* CoNiBeSi [No. 131]: DFT-r2SCAN maximum on-site magnetic moment 0.89 μB, μ_0M_s 0.31 T, absolute value of the spin polarization at E_F 35 %, FM stabilisation energy against the most favourable competing order 34 meV per magnetic atom
* LiMnSb [R-3m]: DFT-r2SCAN maximum on-site magnetic moment 4.26 μB, μ_0M_s 0.00 T, FM stabilisation energy against the most favourable competing order -226 meV per magnetic atom